Hf$_4$SSe$_9$Zr (space group P3m1, No. 156), neutral H in an interstitial position (H$_{\mathrm{i}}$), 45-atom cell
functional: rVV10
theoretical energy gap between occupied and unoccupied states: 0.000 eV

AsGe$_3$P$_2$ (space group C2/m, No. 12), Al-on-Ge substitution (AlGe) (next to 1 Ge and 3 P), 1 in 18
functional: rVV10
theoretical energy gap between occupied and unoccupied states: 0.000 eV

ordered Mg$_{0.5}$Zn$_{0.5}$Se (space group Cm, No. 8), Al-on-Zn substitution (AlZn) (site 1 of 2), under +0.8% of biaxial strain in the (10-10) plane ({211} on the underlying cubic axes), 1 in 8
functional: DD-r2SCANH
theoretical energy gap between occupied and unoccupied states: 0.000 eV

ordered Sn$_{0.1875}$Ge$_{0.8125}$ (space group Cm, No. 8), neutral Ge vacancy (VGe) (site 4 of 9), 32-atom cell
functional: N12
theoretical energy gap between occupied and unoccupied states: 0.000 eV